[DFT (r2SCAN)] HfZrCo2H6 [Amm2]: ρ × λ (worst axis) = 45.1 ×10⁻¹⁶ Ω m²